## bare RuAl(110) surface, surface Ru atom (bonded to 6 Al and 4 Ru, and to C and Al of the adsorbate; 0.2 Å above the adsorbate-free surface's top heavy atom) beside reacted AlHMe2 (split into C2H6Al (on Ru) and H (on Ru)), coverage 1.00 per nm²
RPBE ΔSCF on r2SCAN+rVV10 geometries results
remark: its lab check passed, but had no case like this; other products may be lower
Ru 3d5/2 CLS relative to the substrate component: 0.25 eV

## CHF3 on unpassivated, bare Cu(111), coverage 1.14 per nm², intact
r2SCAN+rVV10 results
remark: this method missed its lab check
adsorbate binding energy Eb (more negative = stronger binding): -0.23 eV

## Cl2 adsorbed on freestanding monolayer h-BN, coverage 0.74 per nm², intact
r2SCAN+rVV10 results
remark: not checked against measurements
adsorbate binding energy Eb (more negative = stronger binding): -0.26 eV

## zb-Ga0.75Sc0.25N:B with B on 12.5% of cation sites, stress-free, one quasi-random Ga30Sc12B6N48 cell
HSE06 on r2SCAN+rVV10 geometries results
remark: not checked against measurements
valence-band-edge shift from the wurtzite phase, referenced to the anions: -0.04 eV
shift of the conduction band minimum from its wurtzite-phase value, referenced to the anions: -0.24 eV

## clean GaN(10-10), neutral Ca atom on Ga's site, 1.32 nm² cell
r2SCAN+rVV10 results
remark: includes a rearrangement of the surface
average bond length between Ca in the outermost atomic layer and its host neighbors: 2.41 Å

## wurtzite GaN [P63mc], Rh_Ga, net spin 0 μB at charge +2 and 1 μB at charge +1
HISS results
remark: such values missed their lab check
relaxation energy in charge state +2, from the equilibrium geometry of charge state +1: 0.66 eV
S (q = +2, from the q = +1 geometry): 12
ħΩ (charge +2, +2/+1 configuration coordinate): 49 meV
relaxation energy in charge state +1, from the equilibrium geometry of charge state +2: 0.72 eV
S (q = +1, from the q = +2 geometry): 13
ħΩ (charge +1, +2/+1 configuration coordinate): 49 meV

## Si44N62H26 model of a-SiN:H with 20% hydrogen content, reaction Si-N + H2 → Si-H + H-N of one molecule with one Si-N bond, at one 1.75 Å bond picked for a low transition state, with the attacked Si bonded to 4 N, and the leaving N to 3 Si at angles of 116° and 133° to the bond
r2SCAN on r2SCAN+rVV10 geometries results
remark: the same calculation in r2SCAN+rVV10 missed its lab check on reaction energies; the glass is a bond-switching model; the attacked bond doesn't fully break
ΔE_rxn (vs. free molecule + empty glass, negative = favourable): -0.23 eV

## gaseous Ti(C5Me5)(C5H7N2)Cl2 (C5H7N2 has SMILES Cc1cc(C)[n-]n1), from the crystal with space group P-1, 2 formula units per primitive cell
rev-vdW-DF2 results
permanent dipole moment: 5.56 D
average Ti-Cl bond distance: 2.277 Å
average Ti-N bond distance: 2.042 Å
average Ti-C bond distance: 2.377 Å

## encounter complex in the gas-phase protolytic reaction of InCl3 with N2H4 yielding In(NH2NH)Cl2 and HCl, singlet
ωB97X-D3(BJ) results
distance between the In and Cl atoms whose bond is broken in the reaction: 2.33 Å
MBO of the In–Cl bond that breaks in the reaction: 0.94
distance between the H and N atoms whose bond is broken in the reaction: 1.02 Å
MBO of the H–N bond that breaks in the reaction: 0.97
d(In–N) for the bond formed by the reaction: 2.28 Å
Mayer bond order of the In–N bond formed in the reaction: 0.46

## amorphous-phase In2O3, O atom (neighbours In at 2.04 Å (which has 4 O), In at 2.22 Å (6 O), In at 2.29 Å (6 O), In at 2.42 Å (6 O); 3.42 Å from the defect) at an O vacancy (charge +1; the missing O was bonded to 4 In; nearest metals In at 2.0 Å, In at 2.2 Å, In at 2.3 Å, In at 2.7 Å and In at 3.4 Å)
HSE06 on r2SCAN geometries results
remark: not checked against measurements; a learned potential made the glass; it may ionize in a larger cell; this form is never the stable one in HSE06
isotropic ¹⁷O hyperfine constant a_iso: -22.0 MHz
principal ¹⁷O hyperfine coupling constant of smallest magnitude: -15.3 MHz
¹⁷O hyperfine coupling Ayy (intermediate-magnitude principal value): -15.4 MHz
principal value of A(¹⁷O) with the largest magnitude: -35.2 MHz

## InGaZnO4 [P2/m], Zn on Ga's site next to interstitial H, with its cations ordered, net spin 1 μB at charge +1 and 0 μB at charge 0
HISS results
remark: such barriers missed their lab check, and real ones can be far lower
classical e⁻ capture barrier (CCD curve crossing, q_initial = +1): 0.79 eV

## diamond cubic Si [Fd-3m], (v_Si–In_Si) defect complex, net spin 2 μB at charge -1 and 1 μB at charge -2
DD-r2SCAN results
remark: it has rearranged away from the named sites; the spin is unsure; such values missed their lab check
vertical optical ionization energy, electron to the conduction band, initial charge state -2: 0.07 eV
classical (Franck-Condon) emission energy for radiative hole capture at charge -2: 1.08 eV

## freestanding (112)-oriented tetragonal HfO2 (P42/nmc) thin film with a thickness of 4 cation layers, indexed on a 3.6 × 3.6 × 5.2 Å cell, bare
r2SCAN+rVV10 results
remark: not checked against measurements; the film left that phase as it relaxed, and what it became depends on the search
average net cation charge from Bader analysis in cation layer 1 from the surface, mean of both surfaces: 2.59 e
average net cation charge from Bader analysis in cation layer 2 from the surface, mean of both surfaces: 2.62 e

## cristobalite-like GeSe2 [I-42d], Sb_Ge
DD-RSH-CAM results
remark: a charge may not be stable; this method missed its lab check on levels
luminescence band width at 300 K for capture of an electron by the defect with charge +1: 0.44 eV

## bare α-quartz SiO2(0001), closed by siloxane bridges, band of the rock of CH3 bonded to N (mixed with the rock of CH3 bonded to C; rock of CH2 bonded to C and N; the lower in wavenumber of 2 such; 7 modes per cell) at the reacting site after the step Hf(NEtMe)4 → Hf(NEtMe)3* + NEtMe*, 1.4 nm² cell
r2SCAN+rVV10 results
remark: such values missed their lab check in r2SCAN+rVV10; the product may have lower forms
ω_harm (intensity-weighted mean): 1118 cm^-1
harmonic frequency of the deuterated isotopologue (D replacing H): 889 cm^-1

## dissociation step Mo(NH)Cl4(ad) → MoCl4(ad) + NH(ad) on β-Mo2N(001) with mixed Mo/N termination
harmonic transition-state theory on r2SCAN+rVV10//rev-vdW-DF2 results
remark: the same calculation in rev-vdW-DF2 missed its lab check on barriers
log10(kf/s⁻¹) at 200 °C: 2.2
log10(kf/s⁻¹) at 300 °C: 4.2
log10(kf/s⁻¹) at 400 °C: 5.6

## amorphous In-Ga-Zn-O (In:Ga:Zn = 2:1:1), O atom (neighbours Ga at 1.87 Å (which has 5 O), In at 2.09 Å (4 O), In at 2.19 Å (5 O); 1.52 Å from the defect) at an O vacancy (charge +2; the missing O was bonded to 2 In, 1 Ga and 1 Zn; nearest metals In at 2.1 Å, Zn at 2.4 Å, Ga at 2.4 Å, In at 2.7 Å and In at 3.5 Å)
r2SCAN results
remark: such values missed their lab check; a learned potential made the glass; the structure isn't a minimum in HSE06
C_Q(¹⁷O): 4.93 MHz
ηQ: 0.56

## clean (0001) surface of cobalt, surface Co atom (bonded to 9 Co, and to S of the adsorbate; 0.1 Å above the adsorbate-free surface's top heavy atom; one of 3 alike) beside reacted EtSH (split into C2H5S (on Co) and H (on Co)), coverage 1.19 per nm²
PBEsol ΔSCF on r2SCAN+rVV10 geometries results
remark: its lab check passed, but had no case like this; its calibration, in a metal, may not carry over; other products may be lower; about the mean of a spin-split line
EB(Co 2p3/2) (EF = 0, calibrated to one experimental line): 778.23 eV

## bare tungsten(110), reaction Mo(CO)6 → Mo(CO)5* + CO* at a full inhibitor layer of 1,2,4-triazole (bound by triazole → C2H3N3*; 2.7 per nm²), 1.48 nm² cell
r2SCAN+rVV10 results
remark: an unconfirmed saddle
length of the reacting Mo–C bond in the transition-state structure: 2.57 Å
length of the reacting C–W bond in the transition-state structure: 2.23 Å

## wurtzite BeO [P63mc], Zn_Be, charge -2, no free-carrier scattering, averaged over directions
PBEsol (partly with r2SCAN force constants) + T-matrix and Boltzmann transport results
remark: the same calculation in r2SCAN missed its lab check on dopants that give free carriers; the defect's scattering is probably a little low
defect concentration giving ΔκL/κL,0 = −10% at 300 K: 2.9e+18 cm⁻³
defect concentration giving ΔκL/κL,0 = −50% at 300 K: 3.4e+19 cm⁻³

## ferroelectric LiNbO3 [R3c], P on O's site
HSE06 results
remark: a further charge may be stable; not checked against measurements
highest stable charge state: 5 e
minimum stable charge q_min: -1 e

## SiH4 adsorbed on chlorinated α-Al2O3(0001), with 5.1 terminal Cl and 5.1 bridging OH per nm², coverage 0.73 per nm², intact
r2SCAN+rVV10 results
energy cost of deforming the surface to its adsorbed geometry: 0.12 eV
distortion energy of the adsorbate, E_dist,ads: 0.01 eV
adsorbate-slab interaction energy, excluding deformation energies: -0.32 eV
Ec^nl contribution to E_ads: -0.18 eV
zero-point vibrational energy difference upon adsorption: 0.06 eV
highest harmonic wavenumber of the adsorbate: 2269 cm^-1

## Zr at the Cu(111)/Ru(0001) coincidence interface, one solute atom per 0.72 nm², matched at 13:12 surface cells, rotated by 16.1°, Ru strained by -2.7% and -2.7%
RPBE results
remark: the same calculation in r2SCAN missed its lab check; an idealized interface, with no sites tried inside the Ru; the conductor would break within itself first
free-surface minus interface segregation energy per solute atom (Rice-Wang, negative = embrittling), with the solute on the Ru fracture surface: 0.38 eV

## Sr-substituted rutile TiO2 (8-f.u. supercell, 1 Sr_Ti, 1 oxygen vacancy), lowest arrangement found, stress-free, space group Cm, the ideal rutile cell's axes a ≤ b
r2SCAN+rVV10 results
remark: not checked against measurements
cell parameter a: 4.918 Å
unit-cell dimension b: 4.918 Å
lattice parameter c: 3.004 Å
V per formula unit: 35.78 Å3
max. cell-angle deviation from 90°: 9.8 deg

## antipolar orthorhombic (Pbca) ZrO2 with Ta on 12.5% of the cation sites and compensating vacancies on 3.12% of the cation sites, stress-free, one quasi-random Zr27Ta4O64 cell
HSE06 on r2SCAN+rVV10 geometries results
remark: not checked against measurements
highest occupied energy level vs. that of the polar Pca2_1 polymorph, aligned on the anions: -0.04 eV
CBM relative to the polar Pca21 phase's CBM, anion-aligned: 0.00 eV

## W_Hf in free-standing monolayer 1T-HfS2
HSE06 results
remark: a lower bound, as the guest's own compounds aren't counted; not checked against measurements
E_f (q = 0, Hf-rich, μ_W = μ(bcc W)): 4.49 eV
E_f (q = 0, S-rich, μ_W = μ(bcc W)): -0.82 eV

## rock-salt ZrN [Fm-3m], C on N's site
PBEsol results
remark: not checked against measurements
change in defect formation energy at -1.5% volumetric strain under hydrostatic deformation: 50 meV
change in defect formation energy at +1.5% volumetric strain under hydrostatic deformation: -48 meV
formation energy shift under -2% in-plane biaxial strain on (001): 112 meV
formation energy shift under +2% in-plane biaxial strain on (001): -102 meV
ΔE^f (σ ∥ [100], ε = -1%): 22 meV
ΔE^f (σ ∥ [100], ε = +1%): -22 meV

## Li + Si system (two neutral atoms in free space), lowest electronic state found
scalar-relativistic r2SCAN results
highest occupied molecular orbital energy at a separation of 2 Å: -4.35 eV

## amorphous In-Ga-Zn-O (In:Ga:Zn = 2:1:2), In atom (neighbours O at 2.04, 2.12, 2.13, 2.20 and 2.31 Å; nearest metal Zn at 3.18 Å; 4.33 Å from the defect) at interstitial H (charge 0; as H on metal; nearest metals Zn at 1.7 Å, Zn at 2.0 Å, In at 3.1 Å, Ga at 3.1 Å and Zn at 3.3 Å)
r2SCAN results
remark: a learned potential made the glass; the structure isn't a minimum in HSE06; this form is never the stable one in HSE06
Ns↑ − Ns↓ in the atom's PAW sphere: -0.002 electrons
np↑ − np↓ within the atomic PAW sphere: 0.000 electrons
d-orbital spin population in the atom's PAW sphere: 0.002 electrons

## Li2BaSi [Pmmn], r2SCAN structure, axes a < c < b
LAK results
remark: its Fermi surface is small, so slight doping could change this greatly
ballistic conductance per unit area across the (111) plane: 0.0153 ×10¹⁵ S/m²

## one Y atom on a defect-free, freestanding hexagonal SiO2 bilayer, at the transition state for passing through
r2SCAN+rVV10 results
remark: the path didn't fully converge
out-of-plane distance from the center plane of the sheet: 0.01 Å
Bader effective charge of Y, positive for electron loss: 0.84 e
atomic moment of yttrium by Hirshfeld analysis: 0.65 Bohr magnetons
M_tot: 1 Bohr magnetons
d_min(Y–O): 2.65 Å
d_min(Y–Si): 3.13 Å

## SiF3 adspecies on the Si termination of tetragonal WSi2(112)
rev-vdW-DF2 results
remark: this method missed its lab check
formation energy (gas-phase references: HF, SiH4, H2): -4.65 eV